First-principles data

compound, space group, system, theory, remark, computed E_gap [eV]
Sc6SnGeTe4, "C2/m, monoclinic", -, r²SCAN+rVV10, -, 0.00
TiNb3CN3, "P3m1, trigonal", -2.4% uniaxial deformation along [11-20], LDA, -, 0.00
C18H4F4N4S4, "P-1, triclinic", -, revM06, -, 3.44
Ag2MnSiSSe3, Cm, -, HSE06, -, 1.81
CsNaCd2Sb2, "P-3m1, trigonal", +1.5% uniaxial deformation along [1-100], HSE06, doubtful, 0.32
Ba2PtCu, "R3m, rhombohedral", -0.75% biaxial strain parallel to (0001), PBEsol, -, 0.00
Sn2Ge2SeSTe2, Pm, at 3 GPa, WC, -, 0.16
W4Mn3, R-3m, -, r²SCAN+rVV10, -, 0.00
Co4PtNi4, "I4/mmm, tetragonal", +2.4% uniaxial deformation along [100], PBEsol, -, 0.00
Pb5SnS3Te3, "P3m1, trigonal", +2.4% uniaxial deformation along [0001], HSE06, -, 0.68
CaSnCl6, "R-3, rhombohedral", lattice parameters set to CaTiCl6 values, PBEsol, -, 2.78
Sc2Ni6B, Fm-3m, +1.6% uniaxial strain along [110], HSE12s, -, 0.00